{"formula": "CoPt2Cu", "sg": "P4/mmm, No. 123", "xc": "DFT-PBEsol", "bulk modulus [GPa]": 239}
{"formula": "magnesium metasilicate post-perovskite", "sg": "Cmcm, No. 63", "xc": "DFT-r2SCAN", "elastic Debye temperature [K]": 924.9, "lab value": "MgSiO3 (enstatite, Pbca): Debye temperature = 731 K (from elastic constants, from room-temperature mean sound velocity)"}
{"formula": "ZrCrSb", "sg": "Pnma, No. 62", "case": "[010] axis strained by +1.6%, remaining dimensions unchanged", "xc": "PBEsol+U", "largest spin moment on one atom [μB]": 3.869}
{"formula": "Y2RePt3Si4", "sg": "P-4m2", "xc": "DFT-HSE06", "density of states within about 0.2 eV of the Fermi level [states/eV per atom]": 0.268, "shear modulus (Hill average) [GPa]": 74.13, "Young's modulus (Hill average) [GPa]": 195.1, "elastic constant C11 [GPa]": 287.3, "elastic constant C12 [GPa]": 114.0, "elastic constant C13 [GPa]": 132.2}
{"formula": "K2Se5", "sg": "C2/m", "xc": "DFT-HSE06", "mean electron mass [electron masses]": 0.54}
{"formula": "Ti3PtAu2", "sg": "P4/mmm, No. 123", "case": "cell parameters taken from Sc3PtAu2", "xc": "OFR2", "density of states within about 0.2 eV of the Fermi level [states/eV per atom]": 1.761}
{"formula": "SnZr3S4Se4", "sg": "P3m1", "xc": "GFN1-xTB (tight binding)", "remark": "doubtful: it relaxed to a cell whose proportions differ from the given one's by over 8%; without LO-TO splitting", "top optical phonon [cm⁻¹]": 317}
{"formula": "InGa3P2Sb2", "sg": "I-4m2, No. 119", "xc": "PET-OMat-S (machine-learned potential)", "bulk modulus [GPa]": 52}
{"formula": "TiCoSi", "sg": "Pnma", "case": "-2.4% biaxial strain in the (001) plane, other dimensions held", "xc": "DFT-r2SCAN", "mean distance to the nearest neighbour [Å]": 2.339, "shortest distance from Co to its first shell of neighbours [Å]": 2.233, "longest distance from Co to its first shell of neighbours [Å]": 2.305}
{"formula": "Li4RuO4", "sg": "I4/m, No. 87", "xc": "DFT-PBEsol", "elastic constant C13 [GPa]": 66.89, "elastic constant C33 [GPa]": 73.54, "elastic constant C44 [GPa]": 28.32, "largest spin moment on one atom [μB]": 1.548, "Poisson's ratio (Hill average)": 0.330, "longitudinal speed of sound in a polycrystal [km/s]": 5.718}
{"formula": "MgSn3N", "sg": "Pm-3m, No. 221", "xc": "r2SCAN+SOC", "density of states within about 0.2 eV of the Fermi level [states/eV per atom]": 0.829}
{"formula": "MoWO6", "sg": "P4mm, No. 99", "case": "under biaxial strain of -3% in the (001) plane", "xc": "TPSS", "computed smallest direct gap [eV]": 0.211}